First-principles data

YIn₂Ga₃N₆ (P31m, trigonal) | rev-vdW-DF2 (remark: doubtful: it includes the strain energy of another functional's geometry) | energy relative to the composition-weighted average of InGaN₂ and YGaN₂ in their P3m1 forms -3.311 meV/atom